Within optB86b-vdW, a 4-layer stack of BN in Ab Ca Bc Cb stacking (sites lettered from the bottom, anions in capitals) (remark: not checked against measurements) is found to have a fixed lattice constant (a = a_monolayer) of 2.510 angstrom, a binding energy per pair of adjacent layers of 25.28 meV/Å², a ΔV (top vacuum − bottom vacuum) of -289.2 mV and a P_2D (out of plane, positive upward) of -2.561 pC/m.

Within rev-vdW-DF2, bilayer MoS₂ (0° twist, sliding from AbA BcB to AbA CaC) (under a vertical pressure of 0.5 GPa, sites lettered from the bottom, anions in capitals) (remark: not checked against measurements) is found to have a fixed lattice constant (a = a_monolayer) of 3.163 angstrom, a change in the electrostatic potential jump, upper minus lower vacuum of 141.7 mV, an out-of-plane 2D switchable polarisation (magnitude of ΔPz/2) of 0.627 pC/m, a C11 component of the monolayer's 2D stiffness tensor of 137.9 N/m and a C12 component of the monolayer's 2D stiffness tensor of 32.2 N/m.

Within rev-vdW-DF2, bilayer WS₂ (0° twist, sliding from AbA BcB to AbA CaC) (under a vertical pressure of 2 GPa, sites lettered from the bottom, anions in capitals) (remark: not checked against measurements) is found to have a fixed lattice constant (a = a_monolayer) of 3.170 angstrom, a change in the electrostatic potential jump, upper minus lower vacuum of 180.3 mV, an out-of-plane 2D switchable polarisation (magnitude of ΔPz/2) of 0.798 pC/m, a C11 component of the monolayer's 2D stiffness tensor of 150.3 N/m and a C12 component of the monolayer's 2D stiffness tensor of 31.2 N/m.